monoclinic Sc2SSe2 (C2/m) by DFT (PBEsol) → hole mass (harmonic mean over directions) 0.352 m_e
LaSnO2Br (I4mm) by SevenNet-l3i5+D3(BJ) (machine-learned potential) → elastic constant C44 16.99 GPa, Poisson's ratio (Hill average) 0.243, longitudinal speed of sound in a polycrystal 3.211 km/s, transverse speed of sound in a polycrystal 1.869 km/s, elastic Debye temperature 224.4 K